Calculated properties

The P_S defect (site 2 of 6) in monoclinic ScAs₃S₆ [P2₁/m] (substituted fraction x = 1/24) was studied in HSE06+D3(BJ), where its calculated largest Eg near the Fermi energy equals 0.797 eV, its calculated energy gap between occupied and unoccupied states equals 0.797 eV, its net spin magnetisation per cell equals 1 μB and its maximum spin magnetic moment on a single atom equals 0.322 μB.

H4MnO2Br2 [C2/m] was studied in hybrid DFT (HSE06) (remark: not the ground state), where its calculated largest Eg near the Fermi energy equals 4.538 eV, its calculated energy gap between occupied and unoccupied states equals 4.538 eV and its maximum spin magnetic moment on a single atom equals 4.575 μB.

The (11-20) surface of RuNi3Cu2 [P3m1] (5.1 Å film) was studied in DFT (PBEsol), where its WF equals 4.5 eV.

La5Y3S8 [R-3m] was studied in DFT (PBEsol), where its elastic tensor component C13 equals 79.90 GPa, its elastic tensor component C33 equals 125.9 GPa, its elastic tensor component C44 equals 76.23 GPa and its νH equals 0.291.

Within SCAN, the (112̄0) rhombohedral Li₄SrAs₂ surface [R3̄m] (4.4 Å slab) is found to have a CBM depth below vacuum of 2.2 eV.

The Te_Se defect (site 2 of 6) in trigonal HfZrTaSe₆ [P3m1] (substituted fraction x = 1/24) was studied in r2SCAN+D3(BJ), where its lattice parameter a equals 3.684 Å, its unit cell dimension c equals 18.71 Å, its average distance from the impurity site to the 3 nearest atoms equals 2.850 Å and its atomic volume change ΔΩ/Ω0 equals 1.084 %.

orthorhombic Mo₄Ni₃ [Cmmm] was studied in hybrid DFT (HSE06) (remark: doubtful: the cells may be in different spin or electronic states, so their differences needn't come from the stated change), where its density of states within about 0.4 eV of the Fermi energy equals 0.807 states/eV per atom.

Within DFT (r2SCAN), Mg2Sc3MnS8 [R-3m] is found to have a density of states within about 0.4 eV of the Fermi energy of 0.146 states/eV per atom, a spin polarization P close to the Fermi level of 99.71 % and a maximum spin magnetic moment on a single atom of 3.958 μB.

A neutral Zr vacancy in Hf5ZrN6 [R32] (48-atom cell, from the pure elements) was studied in MACE-MPA-0 (machine-learned potential), where its defect formation energy equals 3.1 eV.

the (100) tetragonal Y₂ScGe₂ surface [P4/mbm] (10.9 Å slab) was studied in DFT (PBEsol), where its specific surface energy equals 1.6 J/m2.

the (112̄0) trigonal Y₂CN₂O₂ surface [P3̄m1] (3.7 Å slab) was studied in r2SCAN+rVV10, where its VBM depth below vacuum equals 5.4 eV.

A neutral Sc vacancy (site 2 of 3) in Sc6InAlN8 [P-42m] (32-atom cell) was studied in hybrid DFT (HSE06) (remark: doubtful), where its net spin magnetisation per cell equals 0.500 μB and its maximum spin magnetic moment on a single atom equals 0.074 μB.

The Se_Te defect in stannite Cu₂ZnSiTe₄ (substituted fraction x = 1/16) was studied in DFT (r2SCAN), where its lattice parameter a equals 5.956 Å, its unit cell dimension c equals 11.83 Å, its average distance from the impurity site to the 4 nearest atoms equals 2.444 Å and its atomic volume change ΔΩ/Ω0 equals -1.331 %.

The (110) surface of LaBiO2Se [P21/m] (10.3 Å film) was studied in hybrid DFT (HSE06), where its calculated bandgap equals 2.9 eV.

The neutral Al_Zr defect (site 1 of 2) in monoclinic Zn₃Al₂Zr₃N₈ [Cm] (32-atom supercell, referenced to the pure elements) was studied in r2SCAN+rVV10, where its defect formation energy equals 2.0 eV.

FeCo3N4 [P-43m] was studied in RPA@r2SCAN (remark: doubtful: the cell and its end members may not have kept one structure), where its CoN–FeN mixing energy (F4̄3m endmembers as reference) equals -11.84 meV per atom.